Computed values

Be2MgF6 (P-31m) by PBEsol (remark: doubtful) -> mh* (harmonic average over directions) 6.371 m_0
Zn2WTi3 (P4/mmm) by optB88-vdW -> calculated band-gap energy 0.00 eV
Mg2TeS (Cm) by PET-OMat-S (machine-learned potential) -> mixing enthalpy with respect to F-43m MgTe and F-43m MgS 31.37 meV per atom
N2O (Pnma), at 2 GPa by evGW0@PBEsol -> calculated minimum direct band gap 10.72 eV
InAgCl3Br (P1) by mTASK -> electron effective mass m* 0.93 m_0
Ba2ZnH6 (P-3m1), -1.2% biaxial strain in the (0001) plane by PBEsol (remark: without LO-TO splitting) -> highest phonon wavenumber at q = 0 (without LO–TO splitting) 1216 cm-1
InGaSc3N5 (Imm2) by PBEsol (remark: without LO-TO splitting) -> highest phonon wavenumber at q = 0 (without LO–TO splitting) 638 cm-1
Al2BaTe4 (Cccm) by HSE06 -> calculated band-gap energy 2.38 eV
Ta2PtAl3 (P63/mmc), on the lattice of Ta2NiAl3 by PBEsol -> bulk resistivity at room temperature 13.1 μΩ-cm
C2HgN2 (I-42d), at 2 GPa by optPBE-vdW -> calculated band-gap energy 4.61 eV
ordered MnIn0.5Al0.5 (P4/mmm) by PBEsol (remark: without LO-TO splitting) -> highest phonon wavenumber at q = 0 (without LO–TO splitting) 334 cm-1
aluminium monoxycarbide (Al2CO) (P-4m2), +1.5% (001) biaxial strain by MACE-MPA-0 (machine-learned potential) -> volume 11.4 Å³/atom
AlInSbBi (Pmm2) by r2SCAN -> unit-cell parameter a 4.549 Å, b-axis lattice constant 4.573 Å, cell parameter along the c axis 6.474 Å, density 5.827 g/cc, average nearest-neighbor distance 2.754 Å
Ba4O3 (P-43m) by HSE06 -> calculated band-gap energy 0.44 eV
MgBeGe2P4 (I-4) by r2SCAN -> volume 19.7 Å³/atom
CaO2 (Immm), -1.5% biaxial strain in the (100) plane by DSH -> calculated minimum direct band gap 6.979 eV